{"formula": "ordered Ta0.5Nb0.5C(11-20) surface", "sg": "R-3m", "case": "film thickness 7.9 Å", "xc": "GGA-PBEsol", "surface energy [J/m²]": 3.59}
{"formula": "Cu", "sg": "Fm-3m", "case": "(111) surface, 8.4 Å film", "xc": "PW91", "remark": "doubtful: it includes the strain energy of another functional's geometry", "surface energy [J/m²]": 1.27, "expt.": "Cu (Fm-3m): mean surface energy = 1.67 J/m² (near melting point)"}
{"formula": "cubic zirconium carbide(001) surface", "case": "film thickness 11.7 Å", "xc": "GGA-PBEsol", "electron work function [eV]": 4.20, "expt.": "ZrC (Fm-3m): work function = 3.8 eV"}
{"formula": "Co4ScLa3Te4", "sg": "P-43m", "xc": "GGA-PBE", "hole effective mass (harmonic mean over directions) [m0]": 1.663}
{"formula": "ordered In0.75Al0.25P", "sg": "P3m1", "xc": "GGA-PBEsol", "cell parameter a [Å]": 4.075, "c lattice constant [Å]": 13.40, "mass density [g cm⁻³]": 4.269, "mean nearest-neighbor separation [Å]": 2.473, "smallest interatomic separation [Å]": 2.370}
{"formula": "ReW2(001) surface", "sg": "Fmmm", "case": "film thickness 6.6 Å", "xc": "LDA", "electron work function [eV]": 5.12}
{"formula": "Ir3Mn3La2Ge4", "sg": "P2/m", "case": "substitutional indium on the germanium site (In_{Ge}), with 25% indium", "xc": "GGA-PBE", "average DOS within approximately ±0.4 eV of the Fermi level [states/eV per atom]": 0.627, "spin polarization near the Fermi level [%]": -32.91, "net spin magnetic moment per cell [Bohr magnetons]": 8.098, "largest on-site spin moment [Bohr magnetons]": 3.273}
{"formula": "AlGaInSb3", "sg": "Imm2", "xc": "B3LYP", "calculated largest energy gap near the Fermi level [eV]": 1.437, "calculated HOMO-LUMO energy gap ΔE_HL [eV]": 1.437}
{"formula": "SnNaSb", "sg": "P6_3mc", "xc": "GGA-PBEsol", "cell parameter a [Å]": 4.317, "c lattice constant [Å]": 11.51, "mass density [g cm⁻³]": 4.708, "mean nearest-neighbor separation [Å]": 3.011, "smallest interatomic separation [Å]": 2.889}
{"formula": "Bi2ZnCdK2(11-20) surface", "sg": "P-6m2", "case": "film thickness 7.2 Å", "xc": "r²SCAN", "surface energy [J/m²]": 0.36}
{"formula": "monoclinic KO3Cl(010) surface", "case": "film thickness 11.2 Å", "xc": "GGA-PBEsol", "E_vac − E_CBM [eV]": 1.63}
{"formula": "ordered Hf0.75Zr0.25(11-20) surface", "sg": "P-6m2", "case": "film thickness 8.0 Å", "xc": "GGA-PBE", "electron work function [eV]": 3.18}